{"formula": "TiMoGa2Ge2", "sg": "P-1", "xc": "r2SCAN meta-GGA", "net magnetization [Bohr magnetons per atom]": 0.00}
{"formula": "NaSrCaInO4", "sg": "P2/c", "xc": "r2SCAN meta-GGA", "volume per atom [A^3/atom]": 13.8}
{"formula": "hcp holmium", "sg": "P63/mmc, no. 194", "case": "(0001) facet", "xc": "r2SCAN meta-GGA", "surface energy [J/m²]": 1.05}
{"formula": "orthorhombic RbPt3In5Ga intermetallic", "sg": "Pmmn, no. 59", "case": "(001) facet", "xc": "r2SCAN meta-GGA", "work function φ [eV]": 1.58}
{"formula": "tetragonal S4SeZn5", "sg": "I-4m2, no. 119", "xc": "r2SCAN meta-GGA", "E_f [eV atom⁻¹]": -0.95}
{"formula": "Sc16Ge11Bi", "sg": "P-4", "xc": "r2SCAN meta-GGA", "bulk modulus [GPa]": 85}
{"formula": "NaRh4Si3", "sg": "P4/mmm", "xc": "r2SCAN meta-GGA", "density [g/cm3]": 6.97, "atomization energy per atom [eV atom⁻¹]": 5.31, "density of states at the Fermi level [per eV per atom]": 0.405}
{"formula": "triclinic AgNaNi2O8V2", "sg": "P-1, no. 2", "xc": "r²SCAN+rVV10", "bulk modulus [GPa]": 88}
{"formula": "monoclinic silver zinc tantalum oxide Ag3Zn2TaO6", "sg": "C2/m, no. 12", "xc": "r2SCAN meta-GGA", "net magnetization [Bohr magnetons per atom]": 0.00}
{"formula": "rhombohedral calcium vanadium oxide CaVO3", "sg": "R-3c, no. 167", "xc": "DFT (PBEsol)", "average surface energy of the equilibrium crystal shape [J/m²]": 1.21, "elongation of the equilibrium crystal habit": 1, "ΔE_f (5 nm particle) [eV atom⁻¹]": -2.745}
{"formula": "orthorhombic Co8Cu3Si8Ti3V5", "sg": "Pmm2, no. 25", "case": "(111) facet, spin-restricted", "xc": "r2SCAN meta-GGA", "remark": "may be polar", "surface energy [J/m²]": 2.39}
{"formula": "monoclinic scandium tantalum carbide Sc4Ta2C5", "sg": "Cm, no. 8", "xc": "r2SCAN meta-GGA", "density [g/cm3]": 6.84, "formation energy with respect to competing phases [meV atom⁻¹]": 22, "atomization energy per atom [eV atom⁻¹]": 7.14, "density of states at the Fermi level [per eV per atom]": 0.30}